Simulation summary

## dissociation of RuOCl4 into RuOCl3 and Cl in the gas phase
B2GP-PLYP-D3(BJ)//ωB97X-D3(BJ) results
remark: not checked against measurements
ΔE_diss(0 K): 1.88 eV

## Ni(CO)(PH3) → Ni(PH3) + CO (gas phase)
ωB97M-V//ωB97X-D3(BJ) results
remark: not checked against measurements
ΔE_diss(0 K): 1.96 eV

## the gas-phase dissociation BH2Me → BHMe + H
B2GP-PLYP-D3(BJ)//ωB97X-D3(BJ) results
remark: not checked against measurements
ΔE_diss(0 K): 4.36 eV

## the gas-phase dissociation TeHEt → TeEt + H
ωB97M-V//ωB97X-D3(BJ) results
remark: not checked against measurements
ΔE_diss(0 K): 2.68 eV

## dissociation of WF2Cl3 into WF2Cl2 and Cl in the gas phase
B2GP-PLYP-D3(BJ)//ωB97X-D3(BJ) results
remark: not checked against measurements
ΔE_diss(0 K): 3.43 eV

## dissociation of SiHClBr into SiHBr and Cl in the gas phase
CCSD(T)//ωB97X-D3(BJ) results
remark: not checked against measurements
ΔE_diss(0 K): 3.26 eV

## dissociation of ReO2F into ReO2 and F in the gas phase
CCSD(T)//ωB97X-D3(BJ) results
remark: not checked against measurements; some of this molecule's thresholds have a large triples correction
ΔE_diss(0 K): 6.04 eV

## the gas-phase dissociation RhCp(NMe3) → RhCp + NMe3
r²SCAN-D4//ωB97X-D3(BJ) results
remark: not checked against measurements
ΔE_diss(0 K): 1.30 eV